Simulation summary

r2SCAN run on tetragonal Sr₂Pd₄As₃Pb (P4̄m2, no. 115), (110) in-plane biaxial strain of -2.25% finished: computed energy band gap = 0.00 eV